clean TiSi2(001) with the C54 structure, reaction HfCp2Me2 → Hf(C5H5)Me2* + C5H5* (HfCp2Me2 = bis(cyclopentadienyl)dimethylhafnium), A = 1.57 nm² per cell; r²SCAN+rVV10 (remark: this method missed its lab check on barriers; a lower, reacted state exists; other bonds change too; the saddle may be that of another motion; the slab has a lower form); surface reaction barrier starting from the adsorbed state: 0.33 eV
Si(100)-(2×1), with one Cl on each dimer atom, etch step (*O)2(*SiCl)SiCl + HCl(g) → (*O)2SiCl2 + *SiHCl (HCl breaking the Si-Si dimer bond; O inserted in two of its back bonds), 1.18 nm² cell; r²SCAN+rVV10 (remark: this method missed its lab check on barriers); E(TS) − E(adsorbed state): 1.75 eV; saddle-point energy relative to the separated reactants: 1.61 eV; activation energy of the reverse reaction: 2.34 eV; overall energy barrier (largest energy rise from any state to any later state): 1.75 eV
amorphous SiO2 surface with an OH density of 4.1 nm⁻², etch step (*O)Si(OH)3 + H2O(g) → *OH + Si(OH)4(g) (H2O breaking the last Si-O back bond; once the site has reacted with 1 H2O), initial Si site coordination: 4 O at 1.61/1.62/1.63/1.64 Å, A_cell = 1.45 nm²; rev-vdW-DF2//r²SCAN+rVV10 (remark: r2SCAN+rVV10 missed its lab check on barriers; a higher saddle may lie on the way; one patch of a glass that a learned potential made; one site of one small amorphous model; the surface is metastable, as it has a lower form); E(TS) − E(adsorbed state): 1.59 eV; saddle-point energy relative to the separated reactants: 0.85 eV; reverse activation barrier relative to the adsorbed products: 1.30 eV; overall barrier height with desorption, max(E_j − E_i) for state j after state i: 1.59 eV
amorphous HfO2 with 6.7 OH per nm², reaction C3H7Cl2OSi* + H* → C3H8Cl2OSi at a full inhibitor layer of trichloro(propyl)silane (bound by Si(nPr)Cl3 + H* → SiC3H7Cl2* + HCl; 2.5 per nm²), 1.19 nm² cell; optB88-vdW//r²SCAN+rVV10 (remark: r2SCAN+rVV10 missed its lab check on layers' densities and losses; one patch of a glass that a learned potential made); E_a: 1.09 eV; reaction energy before product desorption: 1.02 eV; E_rxn, separated final state: 2.67 eV; energy required to desorb the gaseous product: 1.64 eV